Computed values

formula; symmetry; theory; computed E_g [eV]
LaYAl2O6; I-42m; PBE0; 5.95